Calculated properties

K$_{2}$Ba$_{5}$Mg$_{4}$Mn$_{8}$As$_{12}$ (No. 139) by r2SCAN+rVV10 => crystallographic density D$_{x}$ 4.92 g/cc, formation energy with respect to competing phases 23 meV per atom, atomisation energy per atom 3.70 eV atom⁻¹
thortveitite-type magnesium pyroarsenate(110) surface by r2SCAN => surface energy σ 0.6 J/m2
iron(II) nitrate (No. 61) by r2SCAN+U+rVV10 => bulk modulus K 44 GPa
BeZnGa$_{2}$As$_{2}$Te$_{2}$(102) surface (No. 3) by r2SCAN => surface energy σ 0.5 J/m2
AlVSiO$_{5}$ (No. 62) by HSE06 => computed smallest direct gap 3.36 eV, crystallographic density D$_{x}$ 3.46 g/cc, formation energy with respect to competing phases 17 meV per atom
barium silver tin sulfide (BaAg$_{2}$SnS$_{4}$) (No. 23) by HSE06 => computed E$_{g}$ 1.3 eV; vs experiment: band gap = 1.77 eV (orthorhombic, single crystal)
GdAg24Al7F48 (P-1) by r2SCAN => crystallographic density D$_{x}$ 6.02 g/cc, formation energy with respect to competing phases 12 meV per atom, atomisation energy per atom 4.03 eV atom⁻¹
Fe$_{3}$NiAl$_{4}$ intermetallic (No. 123) by r2SCAN => shear modulus 81 GPa, Young's modulus of elasticity 205 GPa
gallium aluminum sulfide (GaAlS$_{2}$) (No. 160) by r2SCAN+rVV10 => formation energy -0.9 eV atom⁻¹
CuNb2F14 (C2) by r2SCAN+rVV10 => crystallographic density D$_{x}$ 3.49 g/cc, formation energy with respect to competing phases 73 meV per atom, atomisation energy per atom 4.47 eV atom⁻¹
cesium rubidium platinum telluride (Cs$_{3}$RbPtTe) (No. 31) by r2SCAN => r2SCAN-calculated ε$_{inf}$ 4.60
barium nickel phosphide (BaNi$_{2}$P$_{4}$) (No. 66) by r2SCAN => crystallographic density D$_{x}$ 5.14 g/cc, atomisation energy per atom 4.29 eV atom⁻¹, total density of states (TDOS) at E$_{F}$ 0.372 per eV per atom
manganese iron germanide (Mn$_{2}$FeGe$_{3}$) (No. 65) by r2SCAN => atomic volume 15 A^3/atom
Pt3GaSi5 (Pmn21) by r2SCAN => shear modulus 70 GPa, Young's modulus of elasticity 181 GPa
Ca$_{3}$Cd$_{7}$(OH)$_{10}$Cl$_{10}$ (No. 11) by HSE06+D3 => computed E$_{g}$ 4.8 eV
scandium zirconium nitride (Sc$_{3}$Zr$_{5}$N$_{8}$) (No. 166) by r2SCAN => shear modulus 174 GPa, Young's modulus of elasticity 421 GPa